Calculated properties

When Ru growth on Ru(0001) by thermal ALD, half-cycle A: Ru(CO)₅, half-cycle B: H₂ (doses: 10 Pa for 2 s then 100 Pa for 10 s, with 5 s purges) is calculated with a mean-field microkinetic model on optB88-vdW//rev-vdW-DF2 (worse than guessing on published processes) (remark: this model missed its lab check; the model has no sink for the precursor's carbon, so any that stays limits growth; unlimited, CVD-like growth from an endless supply of gas, with solid C favoured), the net Ru gain per ALD cycle at a substrate temperature of 200 °C is 4700 atoms/nm².